When the F-decorated V_O near the interface between Al$_2$O$_3$ and GaN(0001) (interface 1, GaN (0001) (Ga face)/amorphous Al$_2$O$_3$, d = 1.1 Å into the Al$_2$O$_3$) is calculated with r²SCAN (remark: one site in one model; includes a wider rearrangement of the stack; a lower structure may be missing; not checked against measurements), the binding energy of F relative to an interstitial F 5.2 Å into the amorphous Al$_2$O$_3$, E$_F$ at the valence-band maximum of GaN (positive = bound) is 1.77 eV and the energy gained by binding F, relative to interstitial F 5.2 Å into a-Al$_2$O$_3$, for E$_F$ at the centre of the GaN gap is 1.77 eV.